r²SCAN with the RPA's correction predicts that a neutral Pd monovacancy (VPd) in Pd$_{2}$W (Immm) has a Pd vacancy formation energy with RPA correction of 2.82 eV. r²SCAN with the RPA's correction gives a neutral Pd monovacancy (VPd) in Al$_{2}$LaPd$_{3}$ (P6/mmm) a Pd vacancy formation energy with RPA correction of 2.33 eV. r²SCAN with the RPA's correction predicts that a neutral Pd monovacancy (VPd) in AlPd$_{6}$Ta (P6$_{3}$/mmc) has a Pd vacancy formation energy with RPA correction of 2.26 eV.